Simulation summary

baddeleyite-type hafnium oxide, Mn incorporated on the Hf sublattice (Mn_Hf), charge 0, spin 3/2, about C1 symmetry, nucleus: Hf with 7 O at 2.04 to 2.22 Å, 3.1 Å from the atom with the most spin by r2SCAN on HSE06 geometries (remark: hardly checked against measurements for such a metal; the isotropic part lacks core polarization) → A_iso(¹⁷⁷Hf) 8.46 MHz, dipolar ¹⁷⁷Hf hyperfine coupling constant T (A∥ = a_iso + 2T) 0.53 MHz